{"formula": "InGaZnO4 (amorphous)", "case": "O atom (neighbours Zn at 1.88 Å (which has 4 O), Zn at 1.98 Å (3 O), Zn at 2.04 Å (4 O), In at 2.49 Å (6 O); 2.61 Å from the defect) at an O vacancy holding one H (charge +1; as H on metal; the missing O was bonded to 1 In and 3 Zn; nearest metals Zn at 1.8 Å, Zn at 2.0 Å, In at 2.2 Å, Zn at 2.6 Å and Ga at 3.3 Å)", "xc": "DFT-r2SCAN", "remark": "not checked against measurements; a learned potential made the glass; without the cell's charged background, about 0.2 eV higher per unit of positive charge; with the core hole its sign may differ", "O 1s XPS binding energy shift (initial-state approximation) referenced to the mean of all O sites in the defect-free film [eV]": 0.14, "O 1s BE shift (initial state only, same atom, defective minus pristine) [eV]": 0.64}
{"formula": "In-Ga-Zn oxide (amorphous, 2:1:1 metal atomic ratio)", "case": "O atom (neighbours Ga at 1.83 Å (which has 4 O), Zn at 1.94 Å (4 O), In at 2.10 Å (5 O); 3.05 Å from the defect) at an O vacancy (charge +2; the missing O was bonded to 1 In, 2 Ga and 1 Zn; nearest metals Ga at 2.1 Å, Ga at 2.2 Å, In at 2.7 Å, Ga at 3.0 Å and Zn at 3.1 Å)", "xc": "DFT-r2SCAN", "remark": "not checked against measurements; a learned potential made the glass; includes a lasting rearrangement of the glass; without the cell's charged background, about 0.2 eV higher per unit of positive charge; with the core hole its sign may differ", "O 1s XPS binding energy shift (initial-state approximation) referenced to the mean of all O sites in the defect-free film [eV]": 0.15, "O 1s BE shift (initial state only, same atom, defective minus pristine) [eV]": 0.41}
{"formula": "amorphous In-Ga-Zn oxide (In:Ga:Zn = 1:3:2)", "case": "O atom (bonded to 2 Ga and 1 Zn; 3.81 Å from the defect) (the lower in shift of 2 such) at an O vacancy holding one H (charge -1; as H on metal; the missing O was bonded to 3 Ga; nearest metals Ga at 1.4 Å, In at 2.1 Å, Zn at 2.4 Å, Ga at 3.3 Å and Ga at 3.4 Å)", "xc": "DFT-r2SCAN", "remark": "not checked against measurements; a learned potential made the glass; metals trap two of the electrons, and in HSE06 such forms are almost never as stable as charge +1; without the cell's charged background, about 0.2 eV higher per unit of positive charge; with the core hole its sign may differ", "O 1s XPS binding energy shift (initial-state approximation) referenced to the mean of all O sites in the defect-free film [eV]": 0.12, "O 1s BE shift (initial state only, same atom, defective minus pristine) [eV]": -0.06}
{"formula": "non-crystalline In-Ga oxide of metal composition In:Ga = 3:1", "case": "O atom (bonded to 3 In; 3.30 Å from the defect) at interstitial H (charge +1; as a hydroxyl; nearest metals Ga at 2.3 Å, In at 2.6 Å, In at 2.8 Å, In at 3.0 Å and In at 3.0 Å)", "xc": "DFT-r2SCAN", "remark": "not checked against measurements; a learned potential made the glass; without the cell's charged background, about 0.2 eV higher per unit of positive charge; with the core hole its sign may differ", "O 1s XPS binding energy shift (initial-state approximation) referenced to the mean of all O sites in the defect-free film [eV]": -0.46, "O 1s BE shift (initial state only, same atom, defective minus pristine) [eV]": 0.02}
{"formula": "In-Ga-Zn oxide (amorphous, 3:1:1 metal atomic ratio)", "case": "O atom (bonded to 4 In; 2.79 Å from the defect) at an O vacancy (charge 0; the missing O was bonded to 3 In and 1 Ga; nearest metals In at 2.1 Å, In at 2.1 Å, Ga at 2.2 Å, In at 2.4 Å and In at 2.6 Å)", "xc": "DFT-r2SCAN", "remark": "not checked against measurements; a learned potential made the glass; it may ionize in a larger cell; with the core hole its sign may differ", "O 1s XPS binding energy shift (initial-state approximation) referenced to the mean of all O sites in the defect-free film [eV]": 0.06, "O 1s BE shift (initial state only, same atom, defective minus pristine) [eV]": 0.35}